Computed values

Within DFT-r2SCAN, La$_2$PtGe$_3$ (lanthanum platinum germanide) [No. 69] is found to have a wavelength (dip in reflectance) of 470 nm and a reflectance (dip in reflectance) of 44 %.